HSE predicts that CsAgPuSe3 [Cmcm] has a computed least direct gap of 1.18 eV.
r²SCAN predicts that RhCr$_2$NaO$_8$ [C2/m] has a computed least direct gap of 1.19 eV.
HSE gives Tl$_6$Br$_5$F [C2/m] a computed least direct gap of 2.45 eV, a computed band gap with spin-orbit coupling of 2.22 eV and a computed least direct gap with spin-orbit coupling of 2.25 eV.
GW (G₀W₀@r2SCAN) predicts that SrGeTeO$_6$ [P312] has a computed least direct gap of 6.32 eV, a quasiparticle weight at valence top of 0.78, a quasiparticle weight at conduction bottom of 0.84, a computed band gap with spin-orbit coupling of 6.12 eV and a computed least direct gap with spin-orbit coupling of 6.31 eV.
HSE predicts that Al$_2$GaAs$_3$ [Cc] has a computed least direct gap of 2.35 eV and a computed band gap with spin-orbit coupling of 1.98 eV.
HSE gives TiCoLi$_4$O$_6$ [C2] a computed least direct gap of 3.03 eV.
HSE predicts that C$_9$H$_9$CuNO$_2$S [P$\bar{1}$] has a computed least direct gap of 2.71 eV.
HSE gives Ti$_2$O(AsO$_4$)$_2$·H$_2$O [C2] a computed least direct gap of 5.05 eV and a computed band gap with spin-orbit coupling of 4.94 eV.
HSE predicts that MnB$_2$S$_4$O$_{16}$ [P2$_1$/c] has a computed least direct gap of 6.81 eV.
HSE predicts that SrCa$_2$Te$_3$O$_9$ [P2$_1$] has a computed least direct gap of 4.61 eV, a computed band gap with spin-orbit coupling of 4.61 eV and a computed least direct gap with spin-orbit coupling of 4.61 eV.
r2SCAN+U predicts that manganostibite (Mn$_7$SbO$_{12}$As) has a computed least direct gap of 1.16 eV and a computed band gap with spin-orbit coupling of 1.12 eV.
HSE gives C$_{15}$H$_{11}$BrF$_3$NO$_2$S [P2$_1$] a computed least direct gap of 4.66 eV and a computed band gap with spin-orbit coupling of 4.66 eV.